compound & space group & system & functional & remark & result \\
\hline
monoclinic ordered Hf₀.₇₅Zr₀.₂₅Se₁.₅Te₀.₅ & Cm, no. 8 & atomically thin sheet, layer count 1 & rVV10 & - & energy of formation -1.05 eV/atom \\
tetragonal silver aluminum selenide & P-4m2, no. 115 & neutral Se vacancy defect, 32-atom host supercell, chemical potentials taken from the elemental phases & r2SCAN & - & defect formation energy 2.53 eV \\
hexagonal BaSr₂Ag₆ intermetallic & P6/mmm, no. 191 & - & HSE06 & - & density of states within about 0.2 eV of the Fermi level 0.327 states/eV per atom \\
double perovskite Sr₂IrCuO₆(100) surface & - & thickness t = 8.0 Å & r2SCAN & not the ground state & surface energy 1.23 J/m2 \\